Relaxed structures from a DFT study of Sn on Ga's site next to interstitial N in GaN (P63mc)

They can include metastable forms and reference structures, such as a clean host or a free molecule. Learned potentials proposed many of the starting structures, and made any amorphous part.

A periodic cell (Ga149N151Sn, charge +2, net moment 2 μB), relaxed in DD-r2SCAN (18.4% exact exchange):
301
Lattice="15.8551 0 0 -7.9275 13.7309 0 0 0 15.4707" pbc="T T T"
Ga 12.615 1.844 0.011
Ga -1.632 4.63 0.011
Ga 1.618 4.62 0.012
Ga 4.764 4.581 -0.001
Ga 11.08 4.587 0.002
Ga -0.001 7.334 0.001
Ga 7.928 10.06 -0.001
Ga 3.161 12.81 0.001
Ga 6.321 12.765 0.012
N 0.438 1.577 1.615
N 3.262 1.826 1.932
N 6.368 1.839 1.936
N 9.482 1.843 1.938
N 4.743 4.576 1.944
N 7.916 4.586 1.941
N 11.079 4.588 1.946
N -3.197 7.343 1.938
N -0.003 7.325 1.949
N 3.176 7.327 1.941
N 6.337 7.326 1.942
N 9.5 7.328 1.941
N -4.751 10.042 1.936
N -1.583 10.064 1.942
N 1.588 10.068 1.943
N 4.755 10.063 1.941
N 7.921 10.081 1.944
N -6.293 12.738 1.932
N -3.156 12.807 1.941
N 0.005 12.815 1.942
N 3.168 12.816 1.949
N 12.585 1.845 1.951
N 1.572 4.579 1.958
N -1.648 4.655 1.951
N 6.333 12.826 1.958
N -0.473 2.103 2.299
Ga 1.878 0.746 2.638
Ga 4.836 0.902 2.586
Ga 7.926 0.911 2.583
Ga 11.015 0.911 2.593
Ga 3.175 3.657 2.596
Ga 6.34 3.667 2.577
Ga 9.493 3.671 2.581
Ga 12.646 3.683 2.602
Ga 1.6 6.445 2.59
Ga 4.759 6.41 2.58
Ga 7.92 6.412 2.579
Ga 11.08 6.42 2.581
Ga -1.624 6.482 2.593
Ga -3.169 9.157 2.583
Ga 0.004 9.162 2.581
Ga 3.169 9.155 2.582
Ga 6.341 9.151 2.58
Ga 9.507 9.153 2.577
Ga -4.706 11.838 2.586
Ga -1.569 11.89 2.578
Ga 1.58 11.893 2.581
Ga 4.731 11.868 2.59
Ga 7.933 11.899 2.596
Ga 13.966 0.809 2.726
Ga -0.06 3.977 2.726
N 1.585 0.915 4.511
N 4.756 0.914 4.525
N 7.921 0.914 4.524
N 11.083 0.917 4.534
N 3.162 3.662 4.533
N 6.337 3.662 4.519
N 9.505 3.663 4.523
N 12.678 3.665 4.541
N -1.595 6.42 4.534
N 1.584 6.413 4.529
N 4.753 6.409 4.522
N 7.922 6.41 4.522
N 11.093 6.413 4.523
N -3.173 9.16 4.524
N -0.001 9.156 4.523
N 3.168 9.155 4.523
N 6.339 9.156 4.522
N 9.51 9.158 4.519
N -4.756 11.901 4.525
N -1.584 11.899 4.52
N 1.583 11.899 4.523
N 4.751 11.898 4.529
N 7.923 11.907 4.533
N 14.22 0.897 4.602
N -0.01 3.713 4.602
Ga -0.017 1.84 5.145
Ga 3.182 1.838 5.178
Ga 6.344 1.835 5.162
Ga 9.495 1.836 5.168
Ga 12.639 1.847 5.213
Ga -1.623 4.607 5.213
Ga 1.605 4.6 5.204
Ga 4.761 4.582 5.158
Ga 7.921 4.582 5.158
Ga 11.079 4.588 5.164
Ga -3.185 7.335 5.168
Ga -0.003 7.333 5.167
Ga 3.175 7.33 5.163
Ga 6.34 7.324 5.159
Ga 9.505 7.326 5.158
Ga -4.759 10.065 5.162
Ga -1.585 10.07 5.16
Ga 1.584 10.07 5.161
Ga 4.752 10.062 5.163
Ga 7.925 10.063 5.158
Ga -6.343 12.801 5.178
Ga -3.164 12.811 5.16
Ga -0.001 12.814 5.16
Ga 3.161 12.813 5.167
Ga 6.331 12.786 5.204
N -0.003 1.832 7.095
N 3.168 1.83 7.111
N 6.341 1.834 7.1
N 9.507 1.834 7.106
N 12.673 1.836 7.139
N -1.596 4.583 7.139
N 1.586 4.582 7.132
N 4.757 4.579 7.098
N 7.923 4.58 7.1
N 11.09 4.582 7.104
N -3.177 7.326 7.106
N -0.002 7.325 7.106
N 3.17 7.325 7.103
N 6.339 7.325 7.1
N 9.508 7.325 7.1
N -4.76 10.068 7.1
N -1.586 10.069 7.101
N 1.585 10.069 7.102
N 4.755 10.069 7.103
N 7.925 10.067 7.098
N -6.343 12.818 7.111
N -3.169 12.814 7.097
N 0 12.816 7.101
N 3.168 12.816 7.106
N 6.338 12.812 7.132
Ga 1.581 0.918 7.742
Ga 4.764 0.91 7.729
Ga 7.924 0.914 7.736
Ga 11.082 0.91 7.747
Ga 14.267 0.918 7.746
Ga -0.003 3.662 7.746
Ga 3.18 3.667 7.738
Ga 6.342 3.664 7.735
Ga 9.505 3.665 7.739
Ga -1.59 6.424 7.747
Ga 1.585 6.422 7.744
Ga 4.757 6.41 7.736
Ga 7.924 6.41 7.735
Ga 11.091 6.413 7.739
Ga -3.172 9.157 7.736
Ga -0.001 9.158 7.738
Ga 3.169 9.155 7.738
Ga 6.34 9.152 7.736
Ga 9.51 9.152 7.735
Ga -4.749 11.896 7.729
Ga -1.582 11.898 7.734
Ga 1.581 11.898 7.738
Ga 4.744 11.893 7.744
Ga 7.927 11.889 7.738
Ga 12.665 3.672 7.754
N 1.585 0.916 9.7
N 4.767 0.91 9.668
N 7.929 0.913 9.677
N 11.09 0.911 9.685
N 14.273 0.918 9.705
N -0.001 3.657 9.705
N 3.179 3.668 9.675
N 6.342 3.663 9.678
N 9.51 3.663 9.682
N 12.673 3.668 9.689
N -1.586 6.417 9.685
N 1.585 6.416 9.683
N 4.756 6.409 9.68
N 7.926 6.409 9.679
N 11.095 6.409 9.682
N -3.169 9.154 9.677
N 0.001 9.155 9.68
N 3.17 9.154 9.681
N 6.341 9.153 9.68
N 9.512 9.153 9.678
N -4.747 11.893 9.668
N -1.582 11.898 9.676
N 1.585 11.898 9.68
N 4.749 11.896 9.683
N 7.926 11.89 9.675
Ga 0.002 1.83 10.324
Ga 3.197 1.839 10.28
Ga 6.349 1.833 10.305
Ga 9.506 1.834 10.312
Ga 12.664 1.838 10.297
Ga -1.602 4.59 10.297
Ga 1.6 4.589 10.293
Ga 4.765 4.582 10.313
Ga 7.925 4.58 10.312
Ga 11.086 4.584 10.318
Ga -3.177 7.327 10.312
Ga 0 7.33 10.316
Ga 3.175 7.327 10.313
Ga 6.342 7.323 10.312
Ga 9.509 7.323 10.312
Ga -4.755 10.062 10.305
Ga -1.584 10.069 10.31
Ga 1.585 10.069 10.313
Ga 4.755 10.063 10.313
Ga 7.927 10.059 10.313
Ga -6.336 12.788 10.28
Ga -3.164 12.811 10.303
Ga 0.001 12.814 10.31
Ga 3.165 12.811 10.316
Ga 6.339 12.796 10.293
N 3.217 1.843 12.221
N 6.356 1.835 12.249
N 12.659 1.841 12.244
N -1.607 4.593 12.244
N 1.607 4.593 12.242
N -4.753 10.055 12.249
N -6.33 12.769 12.221
N -3.164 12.811 12.249
N 6.339 12.788 12.242
N 9.51 1.835 12.255
N 4.761 4.579 12.259
N 7.927 4.58 12.257
N 11.093 4.58 12.264
N -3.177 7.324 12.255
N 0.002 7.323 12.261
N 3.176 7.326 12.258
N 6.342 7.323 12.257
N 9.51 7.322 12.257
N -1.582 10.066 12.254
N 1.587 10.068 12.258
N 4.757 10.063 12.258
N 7.927 10.064 12.259
N 0.004 12.814 12.254
N 3.172 12.814 12.261
N 0.011 1.824 12.357
Ga 1.689 0.855 12.755
Ga 14.196 0.873 12.797
Ga -0.001 3.746 12.797
Ga 4.791 0.908 12.875
Ga 7.932 0.912 12.884
Ga 11.077 0.911 12.886
Ga 3.184 3.665 12.88
Ga 6.347 3.662 12.887
Ga 9.506 3.664 12.89
Ga 12.671 3.669 12.887
Ga -1.593 6.428 12.886
Ga 1.594 6.426 12.888
Ga 4.761 6.41 12.89
Ga 7.926 6.408 12.889
Ga 11.093 6.412 12.89
Ga 6.342 9.149 12.89
Ga 9.515 9.149 12.887
Ga -3.166 9.152 12.884
Ga 0.002 9.157 12.89
Ga 3.17 9.154 12.889
Ga -4.733 11.874 12.875
Ga -1.576 11.894 12.885
Ga 1.584 11.896 12.89
Ga 4.745 11.883 12.888
Ga 7.93 11.887 12.88
N 1.768 0.81 14.71
N 4.803 0.9 14.821
N 7.936 0.908 14.827
N 11.079 0.91 14.832
N 14.164 0.86 14.788
N 3.161 3.652 14.838
N 6.34 3.66 14.834
N 9.509 3.663 14.836
N 12.684 3.662 14.843
N -0.005 3.78 14.788
N -1.591 6.427 14.832
N 1.59 6.421 14.839
N 4.755 6.406 14.836
N 7.925 6.409 14.834
N 11.095 6.411 14.836
N -3.161 9.15 14.827
N 0.005 9.154 14.835
N 3.17 9.154 14.834
N 6.343 9.155 14.836
N 9.513 9.156 14.834
N -4.72 11.867 14.821
N -1.571 11.891 14.83
N 1.588 11.896 14.835
N 4.747 11.889 14.838
N 7.931 11.913 14.838
Sn 0.061 1.795 15.046
Ga 3.264 1.827 15.459
Ga 6.371 1.831 15.463
Ga 9.498 1.834 15.466
Ga 7.923 4.583 15.468
Ga -3.182 7.334 15.466
Ga 3.18 7.333 15.468
Ga 6.343 7.322 15.469
Ga 9.506 7.324 15.468
Ga -4.743 10.044 15.463
Ga -1.58 10.065 15.467
Ga 1.587 10.068 15.469
Ga 4.752 10.056 15.468
Ga -6.292 12.736 15.459
Ga -3.146 12.801 15.463
Ga 0.006 12.812 15.467

A periodic cell (Ga149N151Sn, charge +1, net moment 1 μB), relaxed in DD-r2SCAN (18.4% exact exchange):
301
Lattice="15.8551 0 0 -7.9275 13.7309 0 0 0 15.4707" pbc="T T T"
Ga 12.634 1.845 0.018
Ga -1.635 4.637 0.006
Ga 1.604 4.612 0.015
Ga 4.755 4.576 0
Ga 7.92 4.581 -0.001
Ga 11.081 4.587 0.003
Ga -0.001 7.335 0
Ga 3.177 7.333 -0.001
Ga 6.34 7.322 0
Ga 9.505 7.325 -0.001
Ga 1.59 10.071 -0.001
Ga 4.757 10.065 0
Ga 7.928 10.065 0.001
Ga 3.17 12.815 0.004
Ga 6.335 12.792 0.021
N 0.507 1.612 1.603
N 3.283 1.805 1.936
N 6.374 1.834 1.937
N 9.488 1.841 1.94
N 4.733 4.57 1.943
N 7.91 4.583 1.942
N 11.071 4.59 1.946
N -1.676 4.692 1.939
N -0.004 7.333 1.947
N 3.172 7.328 1.942
N 6.331 7.323 1.943
N 9.496 7.327 1.942
N -3.203 7.352 1.938
N -4.746 10.034 1.936
N -1.579 10.064 1.942
N 1.591 10.07 1.944
N 4.757 10.068 1.944
N 7.919 10.075 1.945
N -6.27 12.699 1.932
N -3.144 12.798 1.941
N 0.012 12.814 1.943
N 12.59 1.845 1.955
N 1.558 4.585 1.957
N 3.172 12.818 1.951
N 6.339 12.833 1.966
N -0.496 2.124 2.321
Ga 1.825 0.747 2.592
Ga 4.835 0.894 2.586
Ga 7.932 0.911 2.583
Ga 11.033 0.915 2.593
Ga 3.151 3.637 2.58
Ga 6.331 3.662 2.575
Ga 9.491 3.669 2.58
Ga 12.65 3.684 2.592
Ga 1.591 6.434 2.587
Ga 4.751 6.403 2.578
Ga 7.916 6.41 2.578
Ga 11.08 6.42 2.578
Ga -1.627 6.489 2.591
Ga -3.167 9.158 2.584
Ga 0.008 9.162 2.581
Ga 3.172 9.155 2.581
Ga 6.34 9.151 2.58
Ga 9.508 9.154 2.576
Ga -4.698 11.833 2.587
Ga -1.562 11.889 2.578
Ga 1.589 11.895 2.582
Ga 4.745 11.883 2.591
Ga 7.94 11.903 2.588
Ga 14.038 0.847 2.732
Ga -0.093 3.928 2.681
N 1.581 0.907 4.497
N 4.76 0.909 4.527
N 7.922 0.913 4.525
N 11.078 0.916 4.536
N 3.157 3.657 4.523
N 6.334 3.66 4.519
N 9.502 3.663 4.524
N 12.675 3.665 4.537
N -1.598 6.426 4.534
N 1.583 6.415 4.528
N 4.751 6.406 4.521
N 7.92 6.409 4.522
N 11.091 6.414 4.523
N -3.171 9.16 4.526
N 0.001 9.157 4.524
N 3.169 9.153 4.523
N 6.338 9.153 4.523
N 9.51 9.156 4.52
N -4.751 11.896 4.528
N -1.58 11.897 4.521
N 1.585 11.899 4.525
N 4.749 11.893 4.532
N 7.921 11.903 4.531
N 14.205 0.885 4.634
N -0.015 3.718 4.592
Ga -0.023 1.839 5.123
Ga 3.171 1.829 5.158
Ga 6.342 1.833 5.161
Ga 9.496 1.835 5.167
Ga 12.639 1.844 5.212
Ga -1.619 4.605 5.201
Ga 1.594 4.595 5.187
Ga 4.751 4.575 5.151
Ga 7.917 4.58 5.156
Ga 11.081 4.586 5.16
Ga -3.185 7.335 5.167
Ga -0.004 7.331 5.164
Ga 3.172 7.327 5.16
Ga 6.336 7.322 5.157
Ga 9.504 7.325 5.156
Ga -4.759 10.064 5.162
Ga -1.584 10.07 5.16
Ga 1.585 10.07 5.161
Ga 4.752 10.062 5.163
Ga 7.925 10.064 5.155
Ga -6.343 12.805 5.165
Ga -3.163 12.809 5.159
Ga 0.001 12.814 5.16
Ga 3.164 12.814 5.166
Ga 6.329 12.784 5.206
N -0.003 1.832 7.085
N 3.167 1.828 7.099
N 6.342 1.833 7.101
N 9.506 1.834 7.108
N 12.668 1.839 7.141
N -1.6 4.585 7.132
N 1.586 4.583 7.122
N 4.755 4.578 7.094
N 7.922 4.579 7.1
N 11.087 4.582 7.103
N -3.179 7.327 7.107
N -0.002 7.326 7.105
N 3.17 7.325 7.102
N 6.338 7.323 7.101
N 9.507 7.324 7.1
N -4.76 10.066 7.102
N -1.586 10.069 7.102
N 1.586 10.07 7.104
N 4.754 10.067 7.105
N 7.925 10.065 7.098
N -6.343 12.815 7.104
N -3.167 12.812 7.098
N 0.001 12.816 7.103
N 3.169 12.816 7.108
N 6.338 12.805 7.137
Ga 1.578 0.918 7.729
Ga 4.76 0.911 7.724
Ga 7.924 0.915 7.737
Ga 11.083 0.912 7.748
Ga 14.268 0.918 7.734
Ga -0.005 3.661 7.732
Ga 3.176 3.664 7.728
Ga 6.339 3.664 7.733
Ga 9.504 3.665 7.738
Ga -1.59 6.422 7.743
Ga 1.585 6.417 7.739
Ga 4.754 6.407 7.734
Ga 7.922 6.409 7.734
Ga 11.09 6.412 7.737
Ga -3.172 9.157 7.736
Ga 0 9.157 7.737
Ga 3.169 9.154 7.738
Ga 6.339 9.152 7.736
Ga 9.509 9.151 7.734
Ga -4.751 11.896 7.726
Ga -1.582 11.898 7.735
Ga 1.583 11.899 7.738
Ga 4.746 11.893 7.747
Ga 7.928 11.889 7.736
Ga 12.665 3.673 7.751
N 1.586 0.915 9.685
N 4.767 0.91 9.664
N 7.929 0.914 9.679
N 11.091 0.912 9.687
N 14.272 0.918 9.692
N -0.002 3.661 9.69
N 3.177 3.667 9.667
N 6.341 3.663 9.677
N 9.509 3.663 9.682
N 12.672 3.669 9.687
N -1.587 6.418 9.682
N 1.586 6.416 9.68
N 4.755 6.408 9.679
N 7.925 6.408 9.679
N 11.094 6.41 9.681
N -3.169 9.155 9.677
N 0.002 9.156 9.68
N 3.171 9.155 9.682
N 6.34 9.153 9.681
N 9.511 9.153 9.678
N -4.746 11.893 9.666
N -1.58 11.898 9.677
N 1.587 11.899 9.682
N 4.75 11.896 9.687
N 7.927 11.89 9.674
Ga 0.002 1.831 10.313
Ga 3.193 1.837 10.276
Ga 6.347 1.832 10.305
Ga 9.508 1.834 10.314
Ga 12.671 1.837 10.297
Ga -1.599 4.589 10.293
Ga 1.597 4.586 10.289
Ga 4.76 4.58 10.311
Ga 7.924 4.579 10.312
Ga 11.087 4.583 10.318
Ga -3.177 7.327 10.311
Ga 0.001 7.329 10.313
Ga 3.174 7.326 10.313
Ga 6.341 7.323 10.312
Ga 9.509 7.323 10.313
Ga -4.755 10.064 10.305
Ga -1.583 10.069 10.31
Ga 1.586 10.07 10.314
Ga 4.756 10.066 10.316
Ga 7.927 10.062 10.314
Ga -6.336 12.793 10.278
Ga -3.165 12.812 10.302
Ga 0.002 12.815 10.311
Ga 3.168 12.813 10.319
Ga 6.341 12.803 10.294
N 3.214 1.843 12.215
N 6.356 1.834 12.248
N 12.668 1.841 12.243
N -1.607 4.594 12.237
N 1.604 4.592 12.236
N -4.753 10.057 12.248
N -6.33 12.772 12.215
N -3.163 12.812 12.246
N 6.343 12.799 12.242
N 0.015 1.829 12.312
N 9.513 1.835 12.257
N 4.758 4.579 12.258
N 7.925 4.579 12.257
N 11.092 4.581 12.263
N -3.178 7.325 12.253
N 0.003 7.325 12.258
N 3.176 7.327 12.258
N 6.341 7.323 12.257
N 9.509 7.323 12.257
N -1.581 10.067 12.254
N 1.589 10.07 12.258
N 4.758 10.068 12.261
N 7.927 10.066 12.26
N 0.006 12.815 12.255
N 3.175 12.816 12.264
Ga 1.673 0.865 12.759
Ga 14.222 0.891 12.815
Ga -0.003 3.731 12.802
Ga 4.785 0.909 12.876
Ga 7.934 0.913 12.886
Ga 11.087 0.915 12.889
Ga 3.177 3.662 12.88
Ga 6.344 3.661 12.888
Ga 9.507 3.664 12.892
Ga 12.674 3.669 12.887
Ga -1.592 6.427 12.882
Ga 1.592 6.421 12.889
Ga 4.758 6.409 12.891
Ga 7.925 6.409 12.89
Ga 11.093 6.413 12.891
Ga -3.166 9.153 12.884
Ga 0.004 9.157 12.89
Ga 3.173 9.156 12.891
Ga 6.342 9.151 12.892
Ga 9.514 9.151 12.889
Ga -4.736 11.88 12.875
Ga -1.576 11.896 12.886
Ga 1.588 11.899 12.892
Ga 4.754 11.892 12.893
Ga 7.932 11.893 12.882
N 1.773 0.803 14.692
N 4.805 0.9 14.819
N 7.94 0.91 14.828
N 11.088 0.914 14.833
N 14.189 0.882 14.787
N 3.156 3.649 14.836
N 6.337 3.66 14.834
N 9.506 3.664 14.837
N 12.679 3.666 14.839
N -0.017 3.792 14.769
N -1.593 6.438 14.825
N 1.59 6.422 14.837
N 4.754 6.405 14.836
N 7.923 6.409 14.834
N 11.094 6.413 14.836
N -3.16 9.154 14.825
N 0.008 9.157 14.834
N 3.175 9.157 14.835
N 6.343 9.155 14.837
N 9.513 9.156 14.835
N -4.717 11.866 14.818
N -1.567 11.893 14.83
N 1.594 11.899 14.836
N 4.759 11.899 14.842
N 7.932 11.912 14.837
Sn 0.095 1.814 15.158
Ga 3.254 1.819 15.467
Ga 6.37 1.829 15.466
Ga 9.505 1.834 15.469
Ga -3.182 7.338 15.467
Ga -4.742 10.047 15.465
Ga -1.578 10.067 15.467
Ga -6.292 12.743 15.464
Ga -3.146 12.801 15.464
Ga 0.01 12.813 15.468

A periodic cell (Ga149N151Sn), relaxed in DD-r2SCAN (18.4% exact exchange):
301
Lattice="15.8551 0 0 -7.9275 13.7309 0 0 0 15.4707" pbc="T T T"
Ga 3.211 1.826 0.023
Ga 12.643 1.826 0.023
Ga -1.614 4.634 0.019
Ga 1.613 4.634 0.019
Ga 4.756 4.578 0.005
Ga 7.927 4.578 0.001
Ga 11.098 4.578 0.005
Ga -3.178 7.339 0
Ga -0.001 7.341 -0.001
Ga 3.176 7.339 0
Ga 6.342 7.321 0.001
Ga 9.512 7.321 0.001
Ga 7.927 10.062 0.003
Ga -6.32 12.775 0.001
Ga -3.162 12.815 0
Ga -0.001 12.818 -0.001
Ga 3.161 12.815 0
Ga 6.319 12.775 0.001
N 6.382 1.84 1.938
N 9.471 1.84 1.938
N -0.772 2.095 1.863
N 0.771 2.095 1.863
N 4.757 4.584 1.945
N 7.927 4.585 1.944
N 11.097 4.584 1.945
N -1.62 4.697 1.945
N 1.618 4.697 1.945
N 6.344 7.326 1.944
N 9.51 7.326 1.944
N -3.192 7.358 1.941
N -0.001 7.363 1.943
N 3.19 7.358 1.941
N -4.758 10.064 1.941
N -1.588 10.076 1.943
N 1.587 10.076 1.943
N 4.757 10.064 1.941
N 7.927 10.073 1.947
N -6.321 12.782 1.947
N -3.158 12.807 1.947
N -0.001 12.816 1.945
N 3.157 12.807 1.947
N 6.319 12.782 1.947
N 3.33 1.825 1.95
N 12.524 1.825 1.95
Ga 4.845 0.906 2.594
Ga 7.927 0.915 2.585
Ga 11.009 0.906 2.594
Ga 3.148 3.66 2.563
Ga 6.341 3.667 2.575
Ga 9.513 3.667 2.575
Ga 12.705 3.66 2.564
Ga -0.001 3.776 2.586
Ga 4.755 6.412 2.575
Ga 7.927 6.41 2.577
Ga 11.098 6.412 2.575
Ga -1.601 6.477 2.586
Ga 1.599 6.477 2.586
Ga -3.175 9.167 2.582
Ga -0.001 9.175 2.58
Ga 3.173 9.167 2.582
Ga 6.342 9.153 2.578
Ga 9.511 9.153 2.578
Ga -4.734 11.874 2.585
Ga -1.578 11.896 2.581
Ga 1.577 11.896 2.581
Ga 4.732 11.874 2.585
Ga 7.927 11.903 2.591
Ga 1.816 0.832 2.653
Ga 14.038 0.832 2.653
N 4.774 0.909 4.538
N 7.927 0.913 4.53
N 11.08 0.909 4.538
N -0.001 3.668 4.518
N 3.166 3.657 4.518
N 6.342 3.661 4.522
N 9.512 3.661 4.522
N 12.688 3.657 4.518
N -1.586 6.423 4.532
N 1.585 6.423 4.532
N 4.754 6.409 4.521
N 7.927 6.408 4.522
N 11.099 6.409 4.521
N -3.17 9.157 4.526
N -0.001 9.162 4.525
N 3.169 9.157 4.526
N 6.34 9.152 4.523
N 9.514 9.152 4.523
N -4.75 11.892 4.529
N -1.583 11.899 4.526
N 1.582 11.899 4.526
N 4.749 11.892 4.529
N 7.927 11.895 4.533
N 1.614 0.883 4.566
N 14.239 0.883 4.566
Ga -0.001 1.822 5.114
Ga -1.588 4.582 5.148
Ga 1.587 4.582 5.148
Ga 4.753 4.576 5.146
Ga 11.101 4.576 5.146
Ga 3.189 1.834 5.172
Ga 6.349 1.834 5.167
Ga 9.504 1.834 5.167
Ga 12.665 1.834 5.172
Ga 7.927 4.578 5.154
Ga -3.174 7.327 5.16
Ga -0.001 7.332 5.161
Ga 3.173 7.327 5.16
Ga 6.341 7.32 5.155
Ga 9.513 7.32 5.155
Ga -4.756 10.063 5.162
Ga -1.585 10.071 5.161
Ga 1.584 10.071 5.161
Ga 4.754 10.063 5.162
Ga 7.927 10.06 5.157
Ga -6.337 12.791 5.183
Ga -3.166 12.811 5.164
Ga -0.001 12.815 5.162
Ga 3.164 12.811 5.164
Ga 6.336 12.791 5.183
N -0.001 1.827 7.078
N 3.176 1.831 7.112
N 6.344 1.833 7.108
N 9.509 1.833 7.108
N 12.678 1.831 7.111
N -1.587 4.578 7.096
N 1.585 4.578 7.096
N 4.757 4.577 7.094
N 7.927 4.577 7.1
N 11.097 4.577 7.094
N -3.174 7.324 7.103
N -0.001 7.327 7.104
N 3.173 7.324 7.103
N 6.342 7.321 7.1
N 9.512 7.321 7.1
N -4.757 10.065 7.104
N -1.586 10.069 7.104
N 1.585 10.069 7.104
N 4.756 10.065 7.104
N 7.927 10.062 7.101
N -6.342 12.804 7.12
N -3.17 12.813 7.107
N -0.001 12.816 7.106
N 3.169 12.813 7.107
N 6.34 12.804 7.12
Ga 1.582 0.915 7.725
Ga 4.761 0.913 7.737
Ga 7.927 0.915 7.74
Ga 11.093 0.913 7.737
Ga 14.271 0.915 7.725
Ga -0.001 3.657 7.72
Ga 3.173 3.666 7.728
Ga 6.341 3.665 7.734
Ga 9.513 3.665 7.734
Ga 12.681 3.666 7.728
Ga -1.586 6.409 7.728
Ga 1.585 6.409 7.728
Ga 4.757 6.406 7.732
Ga 7.927 6.407 7.734
Ga 11.097 6.406 7.732
Ga 6.341 9.149 7.736
Ga 9.513 9.149 7.736
Ga -3.171 9.153 7.736
Ga -0.001 9.156 7.737
Ga 3.17 9.153 7.736
Ga -4.751 11.894 7.74
Ga -1.584 11.899 7.738
Ga 1.583 11.899 7.738
Ga 4.75 11.894 7.74
Ga 7.927 11.888 7.74
N 1.584 0.914 9.678
N 4.76 0.913 9.678
N 7.927 0.915 9.682
N 11.093 0.913 9.678
N 14.27 0.914 9.678
N -0.001 3.661 9.673
N 3.174 3.665 9.671
N 6.341 3.663 9.679
N 9.512 3.663 9.679
N 12.679 3.665 9.671
N -1.587 6.412 9.672
N 1.585 6.412 9.672
N 4.757 6.407 9.678
N 7.927 6.407 9.679
N 11.097 6.407 9.678
N -3.171 9.154 9.679
N -0.001 9.156 9.679
N 3.17 9.154 9.679
N 6.341 9.151 9.68
N 9.513 9.151 9.68
N -4.752 11.895 9.68
N -1.585 11.9 9.681
N 1.583 11.9 9.681
N 4.75 11.895 9.68
N 7.927 11.89 9.678
Ga -0.001 1.832 10.306
Ga 3.177 1.835 10.296
Ga 6.343 1.833 10.311
Ga 9.511 1.833 10.311
Ga 12.677 1.835 10.296
Ga -1.593 4.583 10.294
Ga 1.591 4.583 10.294
Ga 4.757 4.578 10.314
Ga 7.927 4.577 10.313
Ga 11.097 4.578 10.314
Ga -3.173 7.324 10.308
Ga -0.001 7.325 10.306
Ga 3.172 7.324 10.308
Ga 6.341 7.32 10.313
Ga 9.512 7.32 10.313
Ga -4.757 10.065 10.313
Ga -1.586 10.07 10.313
Ga 1.585 10.07 10.313
Ga 4.755 10.065 10.313
Ga 7.927 10.062 10.316
Ga -6.341 12.806 10.296
Ga -3.169 12.814 10.312
Ga -0.001 12.815 10.313
Ga 3.168 12.814 10.312
Ga 6.34 12.806 10.296
N 3.183 1.836 12.239
N 12.671 1.836 12.239
N -1.599 4.59 12.237
N 1.598 4.59 12.237
N -0.001 7.328 12.249
N -6.341 12.797 12.237
N 6.34 12.797 12.237
N -0.001 1.835 12.273
N 6.344 1.834 12.254
N 9.51 1.834 12.254
N 4.755 4.577 12.259
N 7.927 4.577 12.257
N 11.099 4.577 12.259
N -3.176 7.327 12.251
N 3.175 7.327 12.251
N 6.342 7.321 12.258
N 9.512 7.321 12.258
N -4.758 10.065 12.256
N -1.587 10.071 12.255
N 1.585 10.071 12.255
N 4.757 10.065 12.256
N 7.927 10.064 12.26
N -3.171 12.815 12.255
N -0.001 12.816 12.256
N 3.17 12.815 12.255
Ga 1.614 0.895 12.831
Ga 14.24 0.895 12.831
Ga -0.001 3.705 12.831
Ga 4.764 0.915 12.886
Ga 7.927 0.916 12.887
Ga 11.09 0.915 12.886
Ga 3.17 3.662 12.892
Ga 6.342 3.663 12.892
Ga 9.512 3.663 12.892
Ga 12.684 3.662 12.892
Ga -1.589 6.421 12.883
Ga 1.588 6.421 12.883
Ga 4.755 6.408 12.891
Ga 7.927 6.407 12.892
Ga 11.099 6.408 12.891
Ga -3.171 9.155 12.888
Ga -0.001 9.158 12.888
Ga 3.169 9.155 12.888
Ga 6.341 9.15 12.892
Ga 9.513 9.15 12.892
Ga -4.751 11.894 12.886
Ga -1.585 11.901 12.891
Ga 1.583 11.901 12.891
Ga 4.75 11.894 12.886
Ga 7.927 11.895 12.885
N 1.667 0.852 14.768
N 4.776 0.91 14.825
N 7.927 0.913 14.828
N 11.078 0.91 14.825
N 14.187 0.852 14.768
N 3.161 3.657 14.841
N 6.341 3.663 14.836
N 9.513 3.663 14.836
N 12.693 3.657 14.841
N -0.001 3.795 14.774
N -1.593 6.443 14.823
N 1.591 6.443 14.823
N 4.754 6.409 14.836
N 7.927 6.408 14.835
N 11.1 6.409 14.836
N -3.17 9.161 14.83
N -0.001 9.166 14.831
N 3.169 9.161 14.83
N 6.341 9.152 14.837
N 9.513 9.152 14.837
N -4.741 11.886 14.831
N -1.582 11.901 14.834
N 1.581 11.901 14.834
N 4.74 11.886 14.831
N 7.927 11.898 14.837
Sn -0.001 1.87 15.428
Ga 6.352 1.832 15.468
Ga 9.502 1.832 15.468
Ga -4.752 10.061 15.469
Ga -1.586 10.074 15.468
Ga 1.584 10.074 15.468
Ga 4.751 10.061 15.469
